DFT results

[PBEsol] ordered Mg₀.₅Cd₀.₅GeP₂ (I4̄), under biaxial strain of -2.4% in the (001) plane: unit cell dimension a = 5.596 Å, length of lattice vector c = 11.03 Å, mass density = 3.903 g/cc, average distance from each atom to its closest neighbor = 2.368 Å, shortest bond length from Mg to its first coordination sphere = 2.493 Å, maximum distance from Mg to its first-shell neighbors = 2.493 Å
[PBE] In₂GaN₂As (P3m1), uniaxial strain ∥ [0001]: +1%: unit cell dimension a = 3.694 Å, length of lattice vector c = 18.72 Å, mass density = 6.037 g/cc, average distance from each atom to its closest neighbor = 2.207 Å, shortest bond length from Ga to its first coordination sphere = 1.958 Å, maximum distance from Ga to its first-shell neighbors = 2.199 Å
[PBEsol] Pb4Cd4S7Se (Cm), -1.2% uniaxial strain along [001]: unit cell dimension a = 16.83 Å, b = 8.777 Å, length of lattice vector c = 6.088 Å, mass density = 5.841 g/cc, average distance from each atom to its closest neighbor = 2.620 Å, shortest bond length from Pb to its first coordination sphere = 2.809 Å
[PBEsol] TiWC (P3m1): unit cell dimension a = 2.983 Å, length of lattice vector c = 4.792 Å, mass density = 10.96 g/cc, average distance from each atom to its closest neighbor = 2.104 Å, shortest bond length from W to its first coordination sphere = 2.118 Å, maximum distance from W to its first-shell neighbors = 2.118 Å